When bulk CuCl (F-43m) is measured, the band gap is 3.4 eV. The (10-10) surface of β-CuCl (13.2 Å thick layer) was studied in GGA-PBEsol (remark: doubtful: the cells may differ in a second way, such as a distortion that only some of them made, so their differences needn't come from the stated change), where its calculated electronic band gap equals 1.4 eV.
Within GGA-PBEsol, NiPt5Hf2Si8 [Pm] is found to have a density of states within about 0.4 eV of the Fermi energy of 0.480 states/eV per atom.
Within PET-OMat-S (machine-learned potential), the (010) surface of orthorhombic CaCl2 [Pnnm] (16.2 Å film) is found to have a surface energy σ of 0.2 J/m2.
Within PW91, YLaO2H2 [P4/nmm] (remark: doubtful) is found to have a harmonic mean of the directional hole effective masses of 0.910 m_e.
Within GGA-PBEsol, CuAg2Co9 [Pm] is found to have a magnetic moment of 1.2 μB per atom.
Within GGA-PBE, a carbon-for-silicon substitution in ordered PdSi0.5Ge0.5 [Pmc21] (substitution level 1/8) (remark: doubtful: it includes the strain energy of another functional's geometry) is found to have a substitution energy of 4.2 eV.
In the lab, SnBa2O4 (I4/mmm) shows a = 4.13, c = 13.27 Å. SnBa2O4 [I4/mmm] was studied in GGA-PBE, where its lattice parameter a equals 4.224 Å and its lattice parameter c equals 13.44 Å.
Within GGA-PBEsol, BaCu2As2 [I4/mmm] is found to have a volume per atom of 20 A^3/atom.
A sulfur-for-bromine substitution in CrAsBr [P3m1] (substitution level 1/9) was studied in rev-vdW-DF2, where its density of states within about 0.4 eV of the Fermi energy equals 0.562 states/eV per atom, its spin polarisation of the electronic states near the Fermi level equals 55.33 %, its total spin moment per cell equals 17.35 Bohr magnetons and its largest local magnetic moment (spin contribution) equals 2.565 Bohr magnetons.
Within GGA-PBEsol, LiCuAgTeS3I [P1] is found to have a volume per atom of 23 A^3/atom.
Within GGA-PBEsol, the (11-20) surface of Cd2ZnSTe2 [P3m1] (6.5 Å film) is found to have an average nearest-neighbor distance of 2.536 Å, a slab thickness between the outermost nuclei of 5.053 Å and a min. internuclear distance of 2.451 Å.
Within GGA-PBE, half-Heusler FeNbSb is found to have a volume per atom of 18 A^3/atom.
Within GGA-PBEsol, the (001) surface of CeTh2O6 [Immm] (17.5 Å thick layer) is found to have a conduction band minimum below the vacuum level of 2.7 eV.
Within MACE-MPA-0 (machine-learned potential), an oxygen-for-nitrogen substitution (site 1 of 2) in InSc2N3 [Immm] (substitution level 1/15) is found to have a substitution energy of -3.1 eV.
Within r²SCAN+rVV10, CuIr [R-3m] (remark: doubtful: it includes the strain energy of another functional's geometry) is found to have a formation enthalpy of 0.1 eV atom⁻¹.
A neutral strontium antisite on the magnesium site in MgSr4Li [I422] (24 atoms per supercell) was studied in GGA-PBEsol, where its mean radial shift ⟨Δr⟩ of the defect's first neighbours (negative if inward) equals 0.141 Å and its largest displacement of a host atom equals 0.145 Å.
A neutral indium interstitial in ordered In0.25Ga0.75Se [P3m1] (vs. pure elements, 32 atoms/cell) was studied in MACE-MPA-0+D3(BJ) (machine-learned potential), where its ΔE_f equals 0.9 eV.
Within GGA-PBEsol, CrMo3N4 [P-3m1] is found to have a lattice parameter a of 2.810 Å and a lattice parameter c of 10.96 Å.
Within r²SCAN, an yttrium-for-strontium substitution in fluorite-type SrF2 (substitution level 1/8) (remark: doubtful) is found to have a total spin moment per cell of 0.111 Bohr magnetons and a largest local magnetic moment (spin contribution) of 0.003 Bohr magnetons.
Within optB88-vdW, the (010) surface of ordered NiGe0.5Si0.5 [Pmn21] (10.7 Å thick layer) is found to have a density of states within about 0.2 eV of the Fermi energy of 0.470 states/eV per atom.
The (110) surface of CrTiN2 [P4/mmm] (8.4 Å thick layer) was studied in PET-OMat-S (machine-learned potential), where its surface energy σ equals 0.9 J/m2.
Within GGA-PBE, ZrHf3C3N [Pmmm] is found to have a density of states within about 0.4 eV of the Fermi energy of 0.198 states/eV per atom.
Within PET-OMat-S (machine-learned potential), the (101) surface of tetragonal Ni2BaAs2 [I4/mmm] (11.6 Å thick layer) is found to have a surface energy σ of 0.5 J/m2.
Within DFT-LDA, the (010) surface of ordered Cd0.5Zn0.5Se [Cm] (8.3 Å thick layer) (remark: doubtful: it includes the strain energy of another functional's geometry) is found to have a surface energy σ of 0.5 J/m2.